Computed values

Q: What does DFT (r2SCAN) give for TiMn2Sb (#225) (remark: doubtful)?
A: The elastic tensor component C12 is 95.87 GPa, the elastic tensor component C44 is 76.73 GPa, the largest single-site spin moment (m_max) is 3.458 μB, the ν_VRH is 0.358, the longitudinal acoustic velocity (polycrystalline average) is 4.432 km/s and the S-wave velocity of the polycrystalline material is 2.083 km/s.